Simulation summary

1. Ti on the Mo sublattice in 2D Janus MoSSe (2H, free-standing monolayer): r2SCAN+rVV10 stable charge state at midgap Fermi level -1 e
2. H atom at an interstitial site inside a suspended 1T-ZrSe2 monolayer: rev-vdW-DF2 (remark: a further charge may be stable) stable charge state at midgap Fermi level -1 e
3. Al_Sn in free-standing monolayer SnO: dielectric-dependent range-separated hybrid r2SCAN stable charge state at midgap Fermi level 1 e, most positive stable charge state 1 e, lowest stable charge state -1 e
4. Hf on B's site in free-standing monolayer h-BN: rev-vdW-DF2 stable charge state at midgap Fermi level 0.00 e
5. fluorine occupying one sulfur site in a single layer of 2H-MoS2 in vacuum with both in-plane lattice constants expanded by 4%: HSE06 stable charge state at midgap Fermi level 0.00 e, most positive stable charge state 1 e, lowest stable charge state 0.00 e
6. Cl_Se in freestanding 1L WSe2 (2H phase, biaxial strain ε = −2%): r2SCAN+rVV10 stable charge state at midgap Fermi level 1 e
7. an adatom of As on free-standing monolayer 2H-WS2: rev-vdW-DF2 stable charge state at midgap Fermi level 0.00 e
8. vanadium substitutional V_Sn in free-standing ML 1T-SnS2: dielectric-dependent range-separated hybrid r2SCAN (remark: a charge is only barely stable) stable charge state at midgap Fermi level -1 e, most positive stable charge state 1 e, lowest stable charge state -2 e
9. Se_S in free-standing puckered monolayer GeS: rev-vdW-DF2 stable charge state at midgap Fermi level 0.00 e
10. substitutional Si on the S site in freestanding 1T-PtS2 monolayer: r2SCAN+rVV10 stable charge state at midgap Fermi level 0.00 e
11. NO_Se substitutional complex in monolayer 1T-PtSe2 without substrate: HSE06 stable charge state at midgap Fermi level 0.00 e, most positive stable charge state 1 e, lowest stable charge state -1 e
12. YAG (Y3Al5O12) in Ia-3d, interstitial Cl, with the pure elements as reservoirs: r2SCAN with HSE06 band edges (remark: a lower state may be missing; the guest may have taken a host atom's site; not checked against measurements) most stable charge state with the Fermi level at midgap 0.00 e